Calculated properties

Crystal & Space group & System & Method & Remark & Result \\
\hline
monoclinic gallium sesquioxide & - & Fe_Ga–Zr_Ga center, most stable configuration of each charge state & HSE06 hybrid DFT & not checked against measurements & relaxation volume in charge state +1 with the Fermi level at the valence band maximum 10.1 Å³; defect relaxation volume in charge state +1 at E_F = E_CBM 17.5 Å³ \\
V2AlC & P63/mmc & Re migration by the vacancy mechanism, on Al's site, paired with a vacancy of Al & PBEsol on r²SCAN geometries & not checked against measurements; activation energies built on it missed their lab check & E_m in the (001) plane 1.39 eV; highest transition-state energy among the impurity hops, referenced to the ground-state impurity–vacancy complex 1.39 eV \\
adsorbed HCOOH splitting into adsorbed HCO and OH on Ir(111) predosed with 1.9 (Cp) per nm² & - & cell cross-section 1.61 nm^2 & rev-vdW-DF2 & not checked against measurements; the layer has a lower arrangement that the search missed & ΔE_rxn (species adsorbed separately) -0.02 eV \\
pristine monoclinic HfO2(-111) & - & Co atom (in C11H10Co2O5; bonded to 4 C and Co, and to O of the surface) of the adsorbed product of the step CCTBA → CO* + C11H10Co2O5* (CCTBA dissociates at its Co-C bond), at a coverage of 0.76/nm² & r²SCAN on r²SCAN+rVV10 geometries & the product may have lower forms & Co Bader charge (ground state) 0.67 e; Bader atomic charge q(Co) in the core-hole final state, hole charge counted 0.50 e; ΔN_Bader of the adsorbate (core-hole state minus ground state, overestimates charge transfer) 0.20 \\
hydroxylated α-Al2O3(0001) surface with 15.3 bridging OH groups per nm² & - & C atom (in a molecule with no bond to the surface; bonded to 3 C) of intact adsorbed benzaldehyde, at a coverage of 0.73/nm² & HSE06 ΔSCF on r²SCAN+rVV10 geometries & not checked against measurements; less sure, as electrons probably drifted into a level that the hole pulls down & core-level C 1s binding-energy shift (relative to C bonded to 3 C in gaseous benzaldehyde) -1.01 eV \\
tetragonal CuAu & #123 & cleavage along the (001) plane, L10-ordered, one face Cu-terminated and the other Au-terminated, cut across a 1.79 Å interplanar gap & r2SCAN meta-GGA & - & traction at a rigid opening displacement of 0.15 Å 9.56 GPa; traction at a rigid opening displacement of 0.3 Å 15.4 GPa; traction at a rigid opening displacement of 0.45 Å 18.4 GPa; traction at a rigid opening displacement of 0.6 Å 19.0 GPa; traction at a rigid opening displacement of 0.8 Å 17.8 GPa; traction at a rigid opening displacement of 1.05 Å 14.7 GPa \\
3C-carborundum & - & Au_Si center, 3C polytype, charge -1, spin 1, about C3v symmetry, nucleus: Si with 4 C at 1.83 to 1.89 Å, 3.16 Å from the atom with the most spin, mean of 3 alike & DD-PBE0 on HSE06 geometries & the ground state is unsure; the isotropic part lacks core polarization & isotropic part of the ²⁹Si hyperfine tensor 7.58 MHz; ²⁹Si dipolar hyperfine coupling T (A∥ = a_iso + 2T) 0.16 MHz \\
reaction Ni(NO)* → Ni* + NO* on Al-terminated Ni2Al3(10-11) & - & - & harmonic transition-state theory on r²SCAN+rVV10//rev-vdW-DF2 & the same calculation in rev-vdW-DF2 missed its lab check on barriers; a ligand is bound by another atom than usual & log10 of the rate constant of the forward reaction in s⁻¹ at 200 °C 9.7; log10 of the rate constant of the forward reaction in s⁻¹ at 300 °C 10.2; log10 of the rate constant of the forward reaction in s⁻¹ at 400 °C 10.6 \\
pristine NiO(100) surface & - & reaction Ni* + 2 HCl(g) + 2 pyridine(g) → Ni vacancy holding 2 H + NiCl2(py)2(g) (py = pyridine) at a top Ni atom (originally bonded to 5 O), 1.38 nm^2 surface supercell & rev-vdW-DF2//r²SCAN+rVV10 & not checked against measurements; a structure isn't fully relaxed; another spin state is close in energy & ΔE_rxn per atom removed (overall reaction) -2.02 eV \\
Ir atom inserted into amorphous Sc2O3 & - & Fermi level at the middle of the band gap & r²SCAN+rVV10 on r²SCAN geometries & not checked against measurements; a learned potential made the glass & thermodynamically stable charge state 1 e \\
a-InZnO (In:Zn = 1:1) & - & interstitial H (charge 0; as H on metal; nearest metals Zn at 1.7 Å, Zn at 1.8 Å, In at 3.0 Å, In at 3.1 Å and Zn at 3.2 Å) & HSE06 hybrid DFT & not checked against measurements; a learned potential made the glass; the structure isn't a minimum in HSE06 & E(q) − ½[E(q−1) + E(q+1)], positive when this form is never stable, hydride only at -1 2.16 eV \\
amorphous In-Ga oxide (In:Ga = 1:2) & - & Ga atom (with a share of the trapped electrons; neighbours O at 1.85, 1.93 and 2.02 Å; nearest metal Ga at 2.47 Å; 1.75 Å from the defect) at an O vacancy holding one H (charge -1; as H on metal; the missing O was bonded to 2 Ga; nearest metals Ga at 1.4 Å, Ga at 1.7 Å, Ga at 2.6 Å, In at 2.9 Å and In at 3.5 Å) & LAK on r²SCAN geometries & such values missed their lab check; a learned potential made the glass; metals trap two of the electrons, and in HSE06 such forms are almost never as stable as charge +1; the sign means little, as η is near 1 & ⁷¹Ga quadrupolar coupling constant C_Q -31.6 MHz; quadrupolar asymmetry parameter η_Q 0.89 \\
isolated Y atom on substrate-free 1T-SnS2 single layer with a cross-layer S vacancy pair on nearest-neighbour top and bottom sites & - & - & HSE06+rVV10 on r²SCAN+rVV10 geometries & the same calculation in r2SCAN+rVV10 missed its lab check; a lower state that displaces an atom of the sheet isn't counted & adsorption energy at the most stable site, relative to the isolated atom (positive = bound) 6.61 eV; most favourable site energy, adatom on the perfect sheet taken as zero -0.76 eV \\
α-cristobalite SiO2 cut along the (101) plane and hydroxylated to 4.9 Q³ Si–OH groups per nm² & - & etch step (*CH2)Si(CH3)3 + HCl(g) → *CH3 + SiCl(CH3)3(g) (HCl breaking the last Si-C back bond), supercell cross-section 1.63 nm² & HSE06-D3(BJ)//r²SCAN+rVV10 & - & calculated thin-slab energy gap before the reaction step, taking surface states into account 6.50 eV; vacuum-referenced highest occupied eigenvalue of the slab prior to the step -7.78 eV; E_LUMO (slab, before reaction, vs. vacuum) -1.28 eV; calculated post-step slab gap (thin slab, incl. surface states, free of gaseous products) 7.49 eV; slab HOMO energy vs. vacuum after reaction, with any gas-phase product removed -8.81 eV; lowest unoccupied energy level of the slab relative to vacuum after the reaction step and removal of any gaseous product -1.32 eV \\
gas-phase reaction between Al(C2H5)3 and CF3 yielding Al(CH3CH)(C2H5)2 and CHF3 by abstraction & - & - & ωB97X-D3(BJ) & - & ΔS‡ (298 K, 1 bar, doublet path, vs. separated reactants) -156.8 J/(mol K); ΔE_ZPE (doublet TS minus separated reactants) -9.9 kJ mol⁻¹ \\
reaction MoCp2Cl2* → MoCpCl2* + (Cp)* on Mo(110) precovered with 11.4 H per nm² & - & cell cross-section 1.75 nm^2 & r²SCAN+rVV10//rev-vdW-DF2 & the same calculation in rev-vdW-DF2 missed its lab check on clean surfaces' barriers; an adsorbed state may be short-lived; DFT didn't follow the whole path & energy barrier for the surface reaction from the adsorbed initial state 1.38 eV \\
a free-standing (110) film of 6 cation layers cut from rutile (P42/mnm) SnO2 & - & 2×1 cell, bare, doped with 2 Ga for Sn and 1 O vacancy per 43 Å² cell, dopants in the outermost cation layer & r²SCAN+rVV10 & not checked against measurements & mean Δ bond vector, doped vs undoped, in cation layer 1 from the dopant-side face 0.52 Å; mean Δ bond vector, doped vs undoped, in cation layer 2 from the dopant-side face 0.03 Å; mean Δ bond vector, doped vs undoped, in cation layer 3 from the dopant-side face 0.01 Å; mean Δ bond vector, doped vs undoped, in cation layer 4 from the dopant-side face 0.01 Å; mean Δ bond vector, doped vs undoped, in cation layer 5 from the dopant-side face 0.00 Å; mean Δ bond vector, doped vs undoped, in cation layer 6 from the dopant-side face 0.00 Å \\
sinoite (disilicon dinitride oxide) & - & B_Si–P_Si center, charge -1, spin 1/2, about C1 symmetry, nucleus: N with 1 B at 1.59 Å, 1 P at 1.68 Å and 1 Si at 1.74 Å, 1.68 Å from the atom with the most spin & r²SCAN on HSE06 geometries & this charge is never the stable one; in a test radical the isotropic part was over 25% off the all-electron value & isotropic hyperfine parameter A_iso of ¹⁴N 84.8 MHz; ¹⁴N anisotropic hyperfine constant b (A∥ = a + 2b) 5.79 MHz \\
amorphous SiO_x network with stoichiometry x = 1.75 (represented by Si40O70) & - & reaction Si-Si + HCl → Si-Cl + H-Si of one molecule with one Si-Si bond, bond with min. E_TS among those tested & PBE0-D3(BJ) on r²SCAN+rVV10 geometries & barely checked against measurements; the glass is a bond-switching model; probably about 0.2 eV too low, to judge by coupled cluster on molecules & reaction barrier measured from the molecule's most stable state beside the bond 1.55 eV \\
baddeleyite (zirconium(IV) oxide) & - & Hf_Zr–Si_Zr center, charge -1, spin 1/2, about C1 symmetry, nucleus: O with 3 Zr at 2.08 to 2.18 Å, 2.69 Å from the atom with the most spin & PBEsol on HSE06 geometries & - & ¹⁷O A_iso -21.9 MHz; electron–nuclear dipolar coupling constant T for ¹⁷O (A∥ = A_iso + 2T) -2.94 MHz; eQV_zz/h at the ¹⁷O nucleus 0.75 MHz; site spin magnetisation (Voronoi-cell integration) 0.037 electrons \\
hexagonal La2O3 & P-3m1 & Ge on La's site next to N on O's site, charge +1, spin 1/2, on the O site with 4 La at a mean 2.39 Å, about C1 symmetry, nucleus: Ge with 3 O at 1.78 to 1.82 Å and 1 N at 1.83 Å, part of the defect, 1.83 Å from the atom with the most spin & HSE06 hybrid DFT & this charge is never the stable one & nuclear quadrupole coupling constant C_Q of ⁷³Ge -41.9 MHz; electric field gradient asymmetry parameter 0.68; site spin magnetisation (Voronoi-cell integration) 0.002 electrons; s contribution to the site's PAW-sphere spin magnetisation -0.007 electrons; atomic p spin population ρ_p (PAW sphere) -0.009 electrons; d-projected spin magnetization within the atom's PAW sphere 0.009 electrons \\
cubic carbon & #227 & B_C–O_C center, charge -2, spin 1/2, about C1 symmetry, nucleus: C with 4 C at 1.53 to 1.55 Å, 2.33 Å from the atom with the most spin, the higher in isotropic coupling's size of 2 such & HSE06 hybrid DFT & - & smallest-magnitude principal value of the ¹³C hyperfine tensor 43.2 MHz; principal ¹³C hyperfine coupling constant of intermediate magnitude 43.5 MHz; largest-magnitude principal value of the ¹³C hyperfine tensor 54.8 MHz; part of the ¹³C hyperfine constant a_iso due to core-electron spin polarization -2.91 MHz \\
interstitial oxygen just below the platinum (111) surface & - & least strongly bound atom of the O adlayer (10.6 nm⁻², 5 per cell), lowest-energy site at a depth of up to 2.15 Å, other adatoms remaining on the surface & r²SCAN+rVV10 on rescaled rev-vdW-DF2 geometries & the same calculation in rev-vdW-DF2 missed its lab check on pure metals; the layer reconstructs the surface, and other reconstructions may be lower & relative energy (on-surface oxygen taken as zero) 0.81 eV \\
a-Al2O3 on a-InGaZn4O7 & - & O atom (bonded to 3 Zn at 1.88 to 2.00 Å and 1 Sn at 2.24 Å; bonded to the added Sn; 6.1 Å into the amorphous InGaZn4O7 from the other interface) at Sn on Zn's site with added H (charge +1; 6.2 Å into the amorphous InGaZn4O7 from the interface) in a stack & r²SCAN ΔSCF on HSE06 geometries & atoms' shifts narrowly missed their lab check; one small model of the interface; includes a wider rearrangement of the stack & O 1s core-level shift (CLS) referenced to the same atom in the defect-free cell 0.21 eV \\
SiGe (F-43m) with Be on 3.12% of the Ge sites (7.3×10²⁰ cm⁻³) & - & ordered alloy, periodic array of neutral dopants, at the undoped r2SCAN lattice, no spin-orbit coupling & LAK on r²SCAN geometries & the same calculation in HSE06 missed its lab check & calculated doping-induced band gap change between the host-like band edges -0.092 eV \\
substrate-free HfO2 film 6 cation layers thick, cut parallel to the (-111) plane of the monoclinic P21/c crystal & - & unpassivated, 44 Å² cell containing 2 Gd_Hf and 1 oxygen vacancy, dopants in the second cation layer from the surface & one-shot HSE06 on r²SCAN+rVV10 orbitals and geometries & not checked against measurements; includes a move of the O vacancy to the surface; the k-mesh can miss a band edge; 4f levels left out & dopant-side electron affinity 1.76 eV \\
cubic cobalt monoaluminide & #221 & diffusion of interstitial P & r²SCAN+rVV10 + harmonic transition-state theory on rescaled r²SCAN geometries and vibrations & not checked against measurements; run without spin, though r2SCAN would give the crystal moments; the small cell strains the interstitial, raising its energy; the small cell strains the saddle, raising its energy; most of the impurity would be trapped at vacancies, so a measured diffusivity would be lower & log10 diffusivity (m²/s, T = 100 °C) -9.7; log10 diffusivity (m²/s, T = 400 °C) -8.7; log10 diffusivity (m²/s, T = 800 °C) -8.2; diffusion activation energy Q (from the slope of the Arrhenius plot at 400 °C) 0.17 eV; log10 of the diffusion pre-exponential factor D_0 (m²/s) at 400 °C -7.4 \\
cubic gallium monoarsenide & - & B_Ga–Vac_Ga center, charge 0, spin 3/2, about Cs symmetry, nucleus: As with 1 B at 2.16 Å and 3 Ga at 2.49 Å, 3.47 Å from the atom with the most spin & HSE06 hybrid DFT & the ground state is unsure & quadrupole coupling constant e²qQ/h of ⁷⁵As 36.8 MHz; electric field gradient asymmetry parameter 0.26; site spin magnetisation (Voronoi-cell integration) 0.041 electrons; s contribution to the site's PAW-sphere spin magnetisation 0.004 electrons; atomic p spin population ρ_p (PAW sphere) 0.023 electrons; d-projected spin magnetization within the atom's PAW sphere 0.001 electrons \\
ScAl & Pm-3m & free-standing 1.43 nm thick (110) film, 6 atomic layers, 300 K, current along [001] & PBEsol on rescaled r²SCAN geometries & not checked against measurements & width-normalized ballistic conductance 6.83 G₀/nm; specific ballistic conductance G_b/A 0.373 ×10¹⁵ S/m²; ballistic conductance per area normalized to the bulk value 1.00; relative conductivity σ/σ_bulk (constant-τ approximation, same τ for both) 0.917 \\
diamond cubic elemental silicon & #227 & C_Si–N_i center, total magnetization (μB): 0 for q = +1, 1 for q = 0 & DD-r²SCAN + one-dimensional multiphonon theory with HSE06 coupling & the carrier changes its orbital on the way; from an extrapolated curve; such values missed their lab check badly, and real capture can be far faster & direct MPE hole capture cross section at room temperature (initial charge 0) 2.4e-15 cm² \\
cubic wolfram & #223 & vacancy-trapped chlorine, Cl in V_W at the preferred W site, CN = 8 W, vacancy cost included, Cl supplied by HCl with H2 given off & r2SCAN meta-GGA & not checked against measurements & dissolution energy neglecting zero-point vibrations 5.53 eV; solution energy E_sol including zero-point energy 5.53 eV \\
GaN(0001) covered by 3/4 ML OH + 1/4 ML H2O at Ga atop sites & - & band of the Ga-O stretch of OH2 bonded to Ga (mixed with the torsion of OH bonded to Ga; 4 modes per cell), supercell cross-section 1.0 nm² & rev-vdW-DF2 & not checked against measurements; the slab has an unscreened polarization field & integrated IR absorption intensity per cell, polarised along the surface normal 14 km/mol \\